Within HISS, near-interface H interstitial in nitrided SiO₂/4H-SiC on the polar faces (depth 0.2 Å in a-SiO₂ from interface 2, C-face 4H-SiC(0001̄)/nitrided SiO₂, binds to 1 N in charge state +1 and to 1 C in charge state -1) (remark: one site in one model; a metastable level in HSE06; includes a wider rearrangement of the stack; its rebonding leaves an atom further out short of a bond; the same calculation in HSE06 missed its lab check) is found to have a +1/0 CTL referenced to the 4H-SiC VBM of 1.91 eV and a 0/-1 CTL referenced to the 4H-SiC VBM of 1.92 eV.